| crystal | symmetry | system | method | remark | result |
|---|---|---|---|---|---|
| H at an O vacancy site in amorphous In Ta oxide with In and Ta in the atomic ratio 5:1 | - | - | r²SCAN | a learned potential made the glass; not checked against measurements; in r2SCAN it would probably ionise first at some sites | SD over sites of the lowest one-hop barrier, H moving among the metal atoms, q = +1 0.50 eV; site-to-site spread (SD) of the lowest single-jump barrier, metal-site H to OH, q = +1 0.21 eV |
| PZT 50/50 (Pb2ZrTiO6) | R3m, rhombohedral | iridium substituting for titanium | HSE | spin-orbit coupling matters here, and is left out; less sure for a partly filled d or f shell; the host's gap is unsure | (1-/5-) level relative to the valence band maximum 3.14 eV; (1-/5-) level's depth below the conduction band minimum 0.78 eV |
| amorphous oxide with a metal composition of In:Ga:Zn = 1:4:1 | - | Ga atom (neighbours O at 1.95, 1.97, 2.02, 2.04 and 2.10 Å; H at 1.66 Å; nearest metal Zn at 2.74 Å; 1.66 Å from the defect) at interstitial H (charge -1; as H on metal; nearest metals Ga at 1.7 Å, Zn at 1.8 Å, Ga at 2.8 Å, Ga at 3.0 Å and Ga at 3.1 Å) | LAK ΔSCF on r2SCAN geometries | not checked against measurements; a learned potential made the glass; usually not the lowest form at this charge; without the cell's charged background, about 0.2 eV higher per unit of positive charge | Ga 2p BE shift vs. mean Ga BE of the defect-free film -0.52 eV |
| regular Si–O bond near the SiO2/GaN interface on the polar faces | - | 1.3 Å into the amorphous SiO2 from interface 1, the Ga face, (0001), of GaN against SiO2, total charge 0, reaction: Si-O + NH3 → Si-NH2 + H-O | r2SCAN + transition-state theory with a kT/h prefactor | one path at one site in one model; not checked against measurements | log10(k_forward [s⁻¹]), ZPE included, at 125 °C -29.0; log10(k_forward [s⁻¹]), ZPE included, at 400 °C -11.6; base-10 logarithm of the reverse rate constant (s⁻¹) including zero-point energy at 125 °C -25.0; base-10 logarithm of the reverse rate constant (s⁻¹) including zero-point energy at 400 °C -9.3 |
| monoclinic P21/c HfO2 with 6.25% cation-site La doping and 1.56% of O sites vacant for charge compensation | - | epitaxial constraint: polar phase (001), biaxial strain 0%, orientation of lowest energy for this phase, 1 SQS, Hf30La2O63 | r2SCAN+rVV10 | not checked against measurements | min(apc, bpc, cpc) 5.043 Å; bpc (apc ≤ bpc ≤ cpc) 5.261 Å; longest cell edge in the pseudocubic setting 5.263 Å |
| amorphous In-Zn mixed oxide with a molar In-to-Zn ratio of 2:1 | - | In atom (bonded to 5 O; to 6 O without the defect; 3.78 Å from the defect) at an O vacancy holding one H (charge +1; as H on metal; the missing O was bonded to 3 In and 1 Zn; nearest metals In at 2.1 Å, Zn at 2.4 Å, In at 2.6 Å, In at 2.7 Å and In at 3.0 Å) | HSE06 on r2SCAN geometries | such values missed their lab check, which had only other elements; a learned potential made the glass; includes a lasting rearrangement of the glass | indium-115 quadrupolar coupling C_Q 278 MHz |
| MFM capacitor at V = 0 (film: Pca21 Hf0.5Zr0.5O2 (001), both electrodes: TiN (111) with Ti termination) | - | 8 cation planes thick, ordered alloy, rock-salt TiN strained to fit the film, single domain, polarization counted from cubic fluorite, with Ge in place of all the outermost cations at its top interface, polarized toward the top interface | PBEsol on r2SCAN+rVV10 geometries | not checked against measurements; an interface reacted; the reference film became distorted at an interface | change in conduction band offset at the top electrode relative to the stoichiometric interface 1.23 eV |
| 2H-molybdenum diselenide | P63/mmc, hexagonal | iridium substituting for molybdenum | HSE | a charge may not be stable; a lower state may be missing; a further charge may be stable | lowest stable charge state q -1 e |
| amorphous In-Ga oxide (In:Ga = 2:1) | - | O atom (neighbours Ga at 1.82 Å (which has 4 O), In at 2.04 Å (5 O), In at 2.19 Å (6 O)), defect-free, quenched sample 4, 1 eV broadening, energy scale calibrated to ZnO's measured peak | LAK with a full core hole on r2SCAN geometries | such values missed their lab check; a learned potential made the glass | O K-edge absorption threshold (taken at a cross-section of 0.25 Mb) 531.79 eV; center of mass of the O K-edge XAS spectrum between 528 and 548 eV 538.46 eV; energy of the 1st of 3 peaks in the oxygen K-edge X-ray absorption spectrum 533.6 eV; photon energy of O K-edge absorption peak 2 of 3 537.6 eV; photon energy at the 3rd of 3 O K-edge absorption maxima 539.6 eV |
| BiSbTe3 | P2/m, monoclinic | molybdenum substituting for bismuth, ordered phase of the alloy | HSE | - | nearest-neighbour Mo–Te distance, charge state 0 2.83 Å; off-center displacement of Mo (charge state 0) 0.27 Å |
| the reaction Al(CH3)3* → Al(CH3)2* + CH3* on Ru(0001) precovered with 5.9 Cl per nm² | - | 1.02 nm² cell | harmonic transition-state theory on RPBE//rev-vdW-DF2 | may be too fast, as any rise to the separated fragments isn't counted; the reactant is unbound in this method, so this means little | log10 of the forward rate constant in s⁻¹ at 200 °C 12.0; log10 of the forward rate constant in s⁻¹ at 300 °C 12.2; log10 of the forward rate constant in s⁻¹ at 400 °C 12.3 |
| SiBrCl* ⟶ SiCl* + Br* on the Si-terminated ZrSi2(021) surface (c < a < b) | - | - | harmonic transition-state theory on RPBE//rev-vdW-DF2 | - | log10 of the forward rate constant in s⁻¹ at 200 °C 8.3; log10 of the forward rate constant in s⁻¹ at 300 °C 9.0; log10 of the forward rate constant in s⁻¹ at 400 °C 9.5; log10 kb (s⁻¹ per site, unit coverages) at 300 °C 1.5 |
| GeTe | R3m | polar rhombohedral structure, in compression along [2-1-10], other stresses relaxed | r²SCAN | - | lateral strain in the [01-10] direction at 12% axial compression 8.1 % |
| reaction AlCpCl2* → AlCl2* + (Cp)* on Al-terminated Ni2Al3(10-11) | - | - | optB88-vdW//rev-vdW-DF2 | this method puts whole depositions too far uphill | surface reaction energy ΔE, each adsorbate in its own cell -0.29 eV |
| NbN | P-6m2 | Li on Nb's site | optB86b-vdW on r2SCAN geometries | not checked against measurements | Li impurity formation energy, referenced to bulk Li and bulk Nb 2.27 eV |
| molybdenum mononitride (MoN) | Pnma, orthorhombic | scandium diffusing by the vacancy mechanism, substituting for Mo, with an Mo vacancy partner, cell setting b < c < a, rich conditions bounded by the elemental phases or by spontaneous vacancy formation, other compounds neglected | optB86b-vdW on r2SCAN geometries | the same calculation in r2SCAN missed its lab check; the perfect host can distort, which makes this less sure; a structure wasn't relaxed in its final electronic state; diffusion in real samples may be far faster | activation energy of diffusion with equilibrium vacancies, Mo-rich 3.80 eV; activation energy of diffusion with equilibrium vacancies, N-rich 2.73 eV |